Computed values

CuAu4 (space group R-3m, #166) was studied in r²SCAN, where its shear modulus equals 22 GPa and its Young's modulus equals 62 GPa.
Ba2Ag4Se5 (space group C2/m) was studied in r2SCAN+rVV10, where its shear modulus equals 15 GPa and its Young's modulus equals 40 GPa.
Within r²SCAN, orthorhombic IrSi is found to have a shear modulus of 96 GPa and a Young's modulus of 252 GPa.
Zr8Ga3Ge11AsTe (space group Amm2, #38) was studied in r²SCAN, where its shear modulus equals 76 GPa and its Young's modulus equals 186 GPa.
Within r²SCAN, LaPd2 (space group Pnma) is found to have a shear modulus of 21 GPa and a Young's modulus of 58 GPa.
Within r²SCAN, CrNiPt2 (space group P4/mmm) is found to have a shear modulus of 113 GPa and a Young's modulus of 289 GPa.
Within r²SCAN, TaAlB4 (space group P6/mmm) is found to have a shear modulus of 186 GPa and a Young's modulus of 443 GPa.
Within r2SCAN+U, SrFeSi4O10 (space group P4/ncc) is found to have a shear modulus of 35 GPa and a Young's modulus of 94 GPa.
Within r²SCAN, NbGa2 (space group Pnma) is found to have a shear modulus of 88 GPa and a Young's modulus of 220 GPa.
Within r²SCAN, Ba8Bi3AsSe2 (space group C2, #5) is found to have a shear modulus of 16 GPa and a Young's modulus of 39 GPa.
Li3Ba3Lu2ScO9 (space group C222_1, #20) was studied in r2SCAN+rVV10, where its shear modulus equals 64 GPa and its Young's modulus equals 162 GPa.
Within r²SCAN, Sc3Mn4Fe14In4Sn14 (space group Cmmm, #65) is found to have a shear modulus of 61 GPa and a Young's modulus of 151 GPa.
antiperovskite Ba3SnO was studied in r2SCAN+rVV10, where its shear modulus equals 29 GPa and its Young's modulus equals 71 GPa.
Mn4GaSe8 (space group F-43m, #216) was studied in r²SCAN, where its shear modulus equals 24 GPa and its Young's modulus equals 63 GPa.
Ni2CuGa (space group P-3m1) was studied in r²SCAN, where its shear modulus equals 80 GPa and its Young's modulus equals 209 GPa.
AgGaGe2O6 (space group C2/c, #15) was studied in r²SCAN, where its shear modulus equals 52 GPa and its Young's modulus equals 138 GPa.